| Compound | Case | Theory | Remark | Result |
|---|---|---|---|---|
| H/Si(110) (H-capped everywhere but the reacting site) | band of the Si-B stretch of BH2 bonded to Si (mixed with the motion of the slab's own bonds; one mode per cell) at the reacting site after the step BH3(g) → BH2* + H* (at two bonded surface atoms (bare Si and bare Si)), supercell cross-section 1.3 nm² | PBEsol | not checked against measurements; the product may have lower forms; rough, from few k-points | IR band intensity per simulation cell (sum over both field directions parallel to the surface) 25 km/mol |
| OH-terminated amorphous SiO2 (4.1 OH nm⁻²) | band of the bend of OH bonded to Si (mixed with the motion of the slab's own bonds; Si-O stretch of OH bonded to Si; the 2nd highest in wavenumber of 3 such; one mode per cell) at the reacting site before the step O-H* + Si(nPr)(OMe)3 → O-Si(nPr)(OMe)2* + MeOH, supercell cross-section 1.5 nm² | PBEsol | not checked against measurements; one small patch, and a learned potential made the glass; less sure, as it couples to atoms that were held | absolute IR intensity A per cell (E-field perpendicular to the surface) 58 km/mol |